First-principles data

When Sc2O3 (Ia-3) is measured, the electronic permittivity is 4 (from n squared). Calculations on scandium oxide [Pna2₁] with r2SCAN yield an optical dielectric constant calculated with r2SCAN of 4.19.
In experiments on LiNbO3 (R3c), the electronic permittivity is 4.5 (single crystal, at 1060 nm, square of refractive index at 1.06 um). With r2SCANh, we obtain for ilmenite-type lithium niobate [R3̄] an electronic dielectric constant of 3.99, a lowest zone-center optical phonon frequency of 176 1/cm and a highest Γ-point phonon frequency including LO–TO splitting of 841 1/cm.
Calculations on Lu₄GeAs₃ [Pm3̄m] with r2SCAN yield an rms electron velocity at the Fermi level of 6.67 10⁵ m/s.
With PBEsol+DMFT at 600 K, paramagnetic, we obtain for TiTa₂O₆ [P4₂/mnm] (double counting: following, kelvin: 600) a gap in the paramagnetic DMFT spectral function of 1.3 eV, a DMFT long-time local moment along one axis in the paramagnetic state, maximum over sites of 1.84 μ_B and a largest unscreened (instantaneous) local moment along one axis within DMFT of 2.02 μ_B.
Calculations on NASICON-type sodium zirconium phosphate with HSE06 yield a calculated direct band gap of 6.21 eV and a calculated Eg (with SOC) of 6.21 eV.
With HSE06, we obtain for Na₂Ga₃N₃H₂ [R3m] a formation energy of -0.38 eV/atom.
Calculations on Sc₂Hf₅N₇ [I4/mmm] with r2SCAN yield a magnetic moment per atom of 0.00 μ_B/atom.
With HSE06+D3, we obtain for lithium titanyl arsenate [C2/c] a calculated energy gap of 4.44 eV.
With r2SCAN, we obtain for a CaBeO₂(112̄1) slab [P3₁21] a specific surface energy of 1.43 J/m2.
Calculations on the (11-20) surface of Mn3Ni2Rh [P-3m1] with r2SCAN yield a specific surface energy of 2.17 J/m2.
Calculations on a MnV₅Cl₁₂(135̄) slab [C2/m] with r2SCAN+U+rVV10 yield a specific surface energy of 0.42 J/m2.
With r2SCAN+rVV10, we obtain for ZrNbRu₄InSn [P4/mmm] a magnetic moment per atom of 0.00 μ_B/atom.
Calculations on an ordered ScGaTi₂Ta₀.₂₅Nb₀.₇₅SbO₁₂(111) slab [Cm] with r2SCAN yield a specific surface energy of 1.40 J/m2.
With r2SCAN, we obtain for YMoN2 [Pnma] a formation energy of -1.31 eV/atom.
Experimentally, LiBeP (anti-PbFCl type, P4/nmm) has a density of 1.98 g/cm³. Calculations on LiBeP [R3m] with r2SCAN yield a crystal density of 2.06 g/cm^3, an energy relative to the most stable decomposition products of 78 meV atom⁻¹ and a cohesion energy of 3.51 eV/atom.
With r2SCAN, we obtain for a TiSi₃₉C₄₀(100) slab [Pm] a specific surface energy of 3.44 J/m2.
With r2SCAN+rVV10, we obtain for ordered MgCuSn₀.₅Ge₀.₅ [P4̄m2] a lowest of the three principal plasma energies of 6.50 eV, an intermediate-to-maximum principal plasma frequency ratio of 1, an integrated solar absorptance A_sol of an optically flat surface of 31 %, a daylight transmittance at a film thickness of 10 nm of 79 %, a quasi-static Q_LSPR (−ε1/ε2) at 633 nm of 2.06 and a reflectance (633 nm) of 71 %.
Calculations on BiAsO₃ [Pnn2] with r2SCAN yield an optical dielectric constant calculated with r2SCAN of 4.72.
With r2SCAN, we obtain for Y₃S₃Cl [Pm3̄m] a bulk modulus K of 83 GPa.
Calculations on a MgSi₇C₇(011̄2) slab [P3m1] with r2SCAN (remark: may be polar) yield a specific surface energy of 2.59 J/m2.
With PBEsol, we obtain for rocksalt lutetium monotelluride [Fm3̄m] a magnetic moment per atom of 0.00 μ_B/atom.
In the lab, CdSnP2 (I-42d) shows a thermal conductivity of 14 W/(m K) (chalcopyrite, 300 K). With Boltzmann equation in r2SCAN+rVV10, we obtain for chalcopyrite CdSnP2 [I-42d] (temperature: 300) an isotropically averaged lattice contribution to the thermal conductivity at room temperature (vdW-corrected r2SCAN) of 16.8 W m⁻¹ K⁻¹, a lowest directional κL at room temperature (r2SCAN, phonon BTE) of 16.69 W m⁻¹ K⁻¹, a κL,max/κL,min at room temperature (r2SCAN, BTE) of 1.01, an average relative linewidth ⟨Γ/ω⟩ at room temperature from the r2SCAN phonon Boltzmann equation of 0.48 % and a ratio of coherence conductivity κc to total lattice thermal conductivity κL at room temperature (BTE with the r2SCAN functional) of 0.61 %.
Calculations on CaInSe₂ [Fd3̄m] with r2SCAN+rVV10 yield a formation energy of -1.30 eV/atom.
With r2SCAN+rVV10, we obtain for CoNiBe₂ [P4/mmm] a shear modulus of 141 GPa and a Young's modulus of elasticity of 347 GPa.
Calculations on Cr₁₂O₁₇S [C2] (double counting: following, bands: r2scan, kelvin: 600, wavelength: 633) with r2SCAN+DMFT at 600 K with no U on the anions, paramagnetic, at long wavelengths yield a long-wavelength refractive index from DMFT of 2.65.
With PBE0, we obtain for Sr₂Br₃F₁₃ [P1̄] a calculated energy gap of 6.12 eV.
With r2SCAN, we obtain for SrMg₂F₆ [Pnma] a formation energy of -3.96 eV/atom.
Calculations on CaYbSi [F4̄3m] with r2SCAN+rVV10 yield a crystal density of 4.60 g/cm^3, an energy relative to the most stable decomposition products of 63 meV atom⁻¹ and a cohesion energy of 3.62 eV/atom.
Calculations on CoRhSi4 [I41/amd] with r2SCAN yield a mean atomic volume of 13.6 Å³/atom.
With r2SCAN, we obtain for HfNb2C3 [P-3m1] a shear modulus of 212 GPa and a Young's modulus of elasticity of 512 GPa.
Calculations on a V₄NiB₄(112̄) slab [C2/m] (spin-restricted) with r2SCAN yield an electron work function of 4.87 eV.
Calculations on scandium monosulfide [P6̄m2] with r2SCAN yield a shear modulus of 61 GPa and a Young's modulus of elasticity of 154 GPa.